DFT results

crystal  case  theory  result
MeCHO adsorbed on bare TiN(100)  undissociated, 0.86 molecules/nm²  rev-vdW-DF2  shortest bond from adsorbate O to surface Ti 1.84 Å
EtCOOH adsorbed on bare anatase TiO2(101)  coverage 0.86 per nm², intact  r2SCAN+rVV10  shortest bond from adsorbate O to surface Ti 2.09 Å; shortest hydrogen bond (O-H···O, from the adsorbate's H to the acceptor) 1.58 Å; largest change in C-O bond length on adsorption -0.058 Å; largest change in O-H bond length on adsorption 0.046 Å